DFT results

the gas-phase reaction Pd(dmamp)2 → Pd(dmamp) + dmamp, dmamp: 1-dimethylamino-2-methyl-2-propoxo by a collision-limit estimate on ωB97M(2)//PBE0-D3(BJ) (remark: not checked against measurements; far from the other functionals) -> log10 of an upper bound on the high-pressure rate constant in s⁻¹ at 200 °C -25.4, log10 of an upper bound on the high-pressure rate constant in s⁻¹ at 300 °C -17.0, log10 of an upper bound on the high-pressure rate constant in s⁻¹ at 400 °C -11.0